NiCa2O3F (No. 129), in the unit cell of Sr2NiO3F / DFT-PBEsol / density of states within about 0.4 eV of the Fermi energy 0.325 states/eV per atom / spin polarization near E_F 11.27 % / maximum local spin moment 0.665 μB